rVV10 gives Ti2PtSe6 (C2/m, no. 12) (under an applied pressure of 1.5 GPa) a volume of 22.3 Å3/atom.